Simulation summary

We ran r2SCAN on O on Se's site in 2H-WSe2 (P63/mmc) (2H polytype, at the measured lattice, charge 0, C3v symmetry, local vibrational mode: the 3rd highest of 3, mostly of atoms other than the defect's O, in a phonon gap) and found that its largest single-atom fractional contribution to the mode kinetic energy among the 3 W neighbors 2.07 Å away from the O of the defect is 0.22, its mode KE fraction on one W at 2.07 Å from defect O (2nd highest of 3 values) is 0.21, its squared amplitude of the normalised mass-weighted eigenvector on a W atom 2.07 Å from the defect O, 3rd largest of 3 such values is 0.19 and its kinetic energy distribution (KED) fraction for one selenium atom in the vicinity of the defect is 0.06.
We ran r2SCAN-D4//ωB97X-D3(BJ) on the dissociative attachment process e + YHCl2 → H⁻ + YCl2 in the gas phase (remark: not checked against measurements) and found that its thermochemical threshold at 0 K is 2.25 eV.
We ran HSE06 on r2SCAN+rVV10 geometries on a (001) superlattice of anatase TiO2 and GeO2 (3 and 1 cation planes in turn, stress-free) (remark: not checked against measurements) and found that its energy relative to 0.75 anatase TiO2 + 0.25 rutile GeO2 is 87.4 meV per formula unit.
When the reaction Al(CH3CH(CH2)CH3)3F* → Al(CH3CH(CH2)CH3)2F* + CH3CH(CH2)CH3* on Al-terminated Al3Ti(110) is calculated with optB88-vdW//rev-vdW-DF2 (remark: the same calculation in rev-vdW-DF2 missed its lab check; an earlier saddle may be higher; only an estimate, as no saddle converged), the forward activation barrier from the adsorbed reactant is 0.46 eV.
When the ligand transfer F* + AlCl(CH3)2 → Cl* + AlF(CH3)2, which hands Cl to a top Ga atom (originally bonded to 3 F and 2 O; already with 2 Cl in place of as many F) on (010) surface of fluorinated β-Ga2O3, 11.6 F atoms/nm² (1.37 nm^2 surface supercell) is calculated with r2SCAN+rVV10 (remark: this method missed its lab check on barriers; a higher saddle may lie on the way; other bonds change too; the surface is metastable, as it has a lower form), the reverse reaction barrier with the products still adsorbed is 0.31 eV.
We ran r2SCAN+rVV10 with HSE06 band edges + a hydrogenic model with r2SCAN's band mass on a Si interstitial defect in tellurantimony (antimony(III) telluride) (remark: an unsure finite-size correction; a lower state may be missing; spin-orbit coupling matters here, and is left out; this method missed its lab check) and found that its double donor level (+1/+2) above E_v is 0.43 eV, its double donor level (+1/+2) below E_c is 0.00 eV, its donor level (0/+1) above E_v is 0.43 eV and its donor level (0/+1) below E_c is 0.00 eV.
We ran ωB97X-D3(BJ) on gaseous AlH2(SMe) (name: dihydrido(methanethiolato)aluminium) and found that its aluminum–hydrogen distance (centre to ligand) is 1.577 Å, its R_Al–S is 2.161 Å, its bond angle ∠(H–Al–H) is 125 ° and its angle H-Al-S is 118 °.
We ran r2SCAN ΔSCF on r2SCAN+rVV10 geometries on a surface Rh atom (bonded to 9 Rh, and to Ru of the adsorbate; level with the adsorbate-free surface's top heavy atom; one of 2 alike) beside intact adsorbed Ru(EtCp)2 on clean (111) surface of rhodium (at a coverage of 1.01/nm²) (remark: its lab check passed, but had no case like this; partly dissociated, with a bond stretched by over 18%) and found that its rhodium 3d5/2 electron binding energy below the Fermi level after calibration against a single experimental peak is 306.91 eV, its Rh 3d5/2 binding energy shift relative to the substrate peak is -0.31 eV, its Rh 3d5/2 XPS shift due to initial-state effects, measured from the substrate's own peak is -0.37 eV and its screening component of the substrate-referenced rhodium 3d5/2 binding-energy shift is 0.06 eV.
We ran rev-vdW-DF2//r2SCAN+rVV10 on the etch step Cl(g) → Cl (on the site's own Si), with the surface's Si-Si and Si-Si (the named bond) parted (the first reaction of Cl• near the Si-Si back bond of (*Si)2SiCl2; once the site has reacted with 1 Cl2) on Si(111), with one Cl on each top Si atom (1.15 nm² cell) (remark: not checked against measurements; an adsorbed atom starts beneath the surface; includes the strain of a crowded layer; its electronic state is in doubt; without the halogen atom's spin-orbit coupling) and found that its reaction energy from the separated reactants to the product is -2.65 eV.
We ran RPBE//PBE0-D3(BJ) on the gas-phase reaction Rh(acac)3 → Rh(acac)2 + acac (acac: acetylacetonate) (remark: not checked against measurements) and found that its reaction enthalpy at 298 K is 215.8 kJ mol⁻¹.
We ran r2SCAN+rVV10 on the reaction 1/2 Br2(g) → Br(surface) on initially unpassivated silver (100) surface with bromine adsorbed to an areal density of 18.1 atoms/nm² (1.33 nm^2 surface supercell) (remark: this method missed its lab check; a rebuilt layer, which a real surface needn't reach) and found that its cumulative average reaction energy up to this coverage, starting from zero is -1.42 eV and its ΔE_r averaged over the coverage interval starting at 12.0 nm⁻² and ending at this coverage is -1.24 eV.
We ran r2SCAN on an O atom (bonded to 2 In and 2 Ga at 1.85 to 2.35 Å) in amorphous In-Ga mixed oxide with a molar In-to-Ga ratio of 1:1 (non-defective cell, melt-quench realization 2) (remark: such values missed their lab check; a learned potential made the glass) and found that its C_Q (e²qQ/h) of ¹⁷O is -2.04 MHz and its EFG asymmetry parameter η is 0.31.
When gaseous Co(NMe2) (name: (dimethylamido)cobalt) is calculated with PBE0-D3(BJ)//ωB97X-D3(BJ) (remark: not checked against measurements), the anion vertical detachment energy is 1.11 eV.
We ran TASK on a trivalent silicon defect bonded to three Si atoms near the interface of Al2O3/SiO2 on Si(001) (interface 1 (SiO2 on the upper Si(001) face), 0.5 Å into the Si) (remark: one site in one model; the same calculation in HSE06 failed its lab check) and found that its 0/-1 trap level above the silicon valence band edge is 0.50 eV.
We ran scalar-relativistic MP2 on an isolated Mg⁰–Sb⁰ atom pair (zero of energy at infinitely separated atoms, lowest electronic state obtained) (remark: not checked against measurements; less sure, as one determinant describes the pair poorly; the basis may hold a barely bound electron too tightly) and found that its interaction energy ΔE_int at 0.4 Å is 2203.6 eV.
When the step along [0-11] (that of faces tilted towards (100)) on the (211) surface of Mo (Im-3m) (unreconstructed, one layer high, from the vicinal (833) surface with terraces 9.9 Å wide, for the Mo atom with 13 neighbours within 3.25 Å) is calculated with PBEsol, the displacement Δz from the ideal bulk site along the outward normal of the vicinal surface is 0.06 Å, the mean bond-length relaxation (d − d_bulk)/d_bulk is -0.4 % and the mean energy of the filled d states (E_F set to zero) is -2.84 eV.
We ran PBEsol on Ge-doped monoclinic Hf0.5Zr0.5O2 (P21/c) with 6.25% of cation sites substituted (on a (001) polar-phase template at -3% epitaxial strain, in its own energetically favored orientation, one Hf15Zr15Ge2O64 quasirandom configuration) (remark: not checked against measurements) and found that its short lattice constant of the pseudocubic cell is 4.864 Å, its pseudocubic lattice parameter b_pc, with a_pc ≤ b_pc ≤ c_pc is 5.109 Å and its pseudocubic long-axis length is 5.399 Å.
We ran r2SCAN-D4//ωB97X-D3(BJ) on the gas-phase ion-pair dissociation e⁻ + PH2(NCO) → PH(NCO)⁺ + H⁻ + e⁻ (remark: not checked against measurements) and found that its thermochemical threshold at 0 K is 11.13 eV.
When Si(OCH3)4 + Si2H6 → CH3OSi(OCH3)(SiH3)OCH3 + SiH3OCH3 (silylation, gas phase) is calculated with PW6B95-D3(BJ)//ωB97X-D3(BJ) (remark: not checked against measurements), the enthalpy of reaction at 298 K is 45.6 kJ mol⁻¹.
When one HCl molecule in amorphous SiO2 (low density) (lowest-energy site in one cell, centered 3.28 Å from the nearest atom of the pristine glass, shortest contact H–O 2.03 Å) is calculated with rev-vdW-DF2 on r2SCAN+rVV10 geometries (remark: not checked against measurements; the glass is a bond-switching model), the dissolution energy (referenced to the free gas, negative if favorable) is -0.37 eV.
We ran PBEsol (partly with r2SCAN force constants) + T-matrix and Boltzmann transport on interstitial Na in diamond-cubic Ge (Fd-3m) (charge +1, no free-carrier scattering, 1e20 defects/cm³) (remark: the same calculation in r2SCAN missed its lab check on dopants that give free carriers; the host's gap nearly or wholly closes in this functional) and found that its average phonon-defect scattering rate at 0.5 THz is 0.0098 ns⁻¹, its average phonon-defect scattering rate at 1 THz is 0.21 ns⁻¹, its average phonon-defect scattering rate at 1.5 THz is 2.2 ns⁻¹, its average phonon-defect scattering rate at 2 THz is 24 ns⁻¹, its average phonon-defect scattering rate at 3 THz is 70 ns⁻¹ and its average phonon-defect scattering rate at 4 THz is 25 ns⁻¹.
When Ir5Mg2B2As (P4/mbm) (geometry optimized at the r²SCAN level) is calculated with PBEsol, the Sharvin conductance per unit area through the (001) plane is 0.659 ×10¹⁵ S/m², the Sharvin conductance per unit area through the (100) plane is 0.297 ×10¹⁵ S/m², the Sharvin conductance per unit area through the (110) plane is 0.295 ×10¹⁵ S/m², the Sharvin conductance per unit area through the (101) plane is 0.633 ×10¹⁵ S/m² and the Sharvin conductance per unit area through the (111) plane is 0.613 ×10¹⁵ S/m².
We ran r2SCAN+rVV10 on an unsupported 5-cation-layer (001) slab cleaved from ferroelectric o-Hf0.5Zr0.5O2 (Pca21) (polar axis along c, alternating Hf and Zr planes, clean surfaces labeled by the as-cut polarization) (remark: not checked against measurements; the film left that phase as it relaxed, and what it became depends on the search) and found that its separation of cation layers 1 and 2 (layer 1 at the face with positive polarization charge) is 2.662 Å, its separation of cation layers 2 and 3 (layer 1 at the face with positive polarization charge) is 2.658 Å, its separation of cation layers 3 and 4 (layer 1 at the face with positive polarization charge) is 2.635 Å and its separation of cation layers 4 and 5 (layer 1 at the face with positive polarization charge) is 2.724 Å.
When an adsorbed layer of titanium atoms on the Si termination of C49-TiSi2(021) (lattice constants a < c < b) (cell cross-section 1.36 nm^2) is calculated with rev-vdW-DF2 (remark: not checked against measurements; lies above a mixture of thinner and denser layers in rev-vdW-DF2; the program warned about an electronic state), the adsorbate formation energy averaged over the layer, 11.1 nm⁻², taking Ti(s) as the zero of energy for Ti is -0.05 eV, the adsorbate formation energy averaged over the layer, 12.5 nm⁻², taking Ti(s) as the zero of energy for Ti is -0.04 eV and the adsorbate formation energy averaged over the layer, 14.7 nm⁻², taking Ti(s) as the zero of energy for Ti is -0.07 eV.
When Ru3LuB2 (P6/mmm) is calculated with RPBE (remark: not checked against measurements; the lattice has imaginary phonons at 295 K in one or more functionals), the total Fermi surface area, summed over both spins is 26.6 Å⁻², the mean Fermi velocity v_F is 4.39 ×10⁵ m/s and the DOS at E_F is 0.613 states/(eV atom).
When the first transition state in the aqueous cleavage of the Ge-N bond of Ge(OH)3-NH2 (a cluster model of the oxidised surface of a nitride of Ge) by HF2⁻ (3 further explicit waters, etchant at 1 mol/L, associative path; at this point: Ge-F forms) is calculated with ωB97M-V/SMD//B3LYP-D4, the Ge-N WBO (bond to leaving group) is 0.55, the net atomic charge of the germanium centre from intrinsic atomic orbitals is 1.74 e, the IAO partial charge of the leaving nitrogen atom is -0.75 e and the Ge-F Wiberg bond order (forming bond) is 0.09.
When the gas-phase reaction CFCl3 → CCl3 + F is calculated with ωB97M(2)//PBE0-D3(BJ), the bond dissociation enthalpy (BDE) at 298 K is 438.6 kJ mol⁻¹.
We ran r2SCAN molecular dynamics on a knocked-on arsenic atom in GaAs (gallium arsenide) (F-43m) (single 10.9 eV recoil event, 4 Ga nearest neighbours, 144-atom supercell at 0 K, initial velocity ~3° from [-1-1-1] and 3° from the vector to one of those neighbours, aimed to miss the Ga atom 2.5 Å ahead by 0.1 Å) and found that its number of As lattice sites left unoccupied is 0.00, its number of Ga lattice sites left unoccupied is 1, its final count of defect atoms (interstitials + shifted atoms + antisites) is 1, its like-atom replacement count is 0.00 and its final PKA displacement is 0.2 Å.
When the band of the Al-O stretch of OH bonded to two Al (one mode per cell) at the reacting site after the step O-H* + MoCl5 → O-MoCl4* + HCl on surface-hydroxylated α-Al2O3(0001) with bridge-bonded OH at an areal density of 15.3 nm⁻² (supercell cross-section 1.4 nm²) is calculated with r2SCAN+rVV10 (remark: the product may have lower forms), the avg. bond length (stretching bonds) is 1.788 Å and the bond-parallel Cartesian force constant k_∥ between the two bonded atoms is 13.1 eV/Å².
We ran PBEsol on r2SCAN geometries on Hf_W at the unstable stacking fault along the 1/2[11-1] slip path on (112) in W (tungsten) (Im-3m) (remark: not checked against measurements) and found that its segregation energy at the site closest to the fault plane (negative = bound) is -0.157 eV.
We ran HSE06 on a defect pair of substitutional N on the O site and a F interstitial defect in monoclinic hafnia (P21/c) (charge -1, spin 1/2, on the O site with 3 Hf at a mean 2.08 Å, about C1 symmetry, nucleus: Hf with 6 O at 2.04 to 2.27 Å and 1 N at 2.15 Å, 2.15 Å from the atom with the most spin) (remark: this charge is never the stable one; the isotropic part lacks core polarization) and found that its Hf-177 isotropic HFCC is -18.4 MHz and its axial hyperfine constant b of hafnium-177 with A∥ = a + 2b is -0.60 MHz.
We ran r2SCAN on r2SCAN+rVV10 geometries on an O atom (in C2F3O; bonded to C, and to Si of the surface) of reacted CF3COOH (split into OH (on Co and Si) and C2F3O (on Co and Si)) on clean CoSi2(111) surface with Si–Co–Si trilayer termination (at a coverage of 0.91/nm²) (remark: other products may be lower) and found that its Bader charge on O in the ground state is -1.31 e, its atoms-in-molecules (AIM) charge on O with the core vacancy present and its charge counted is -0.83 e and its ΔN_Bader of the adsorbate (core-hole state minus ground state, overestimates charge transfer) is 0.77.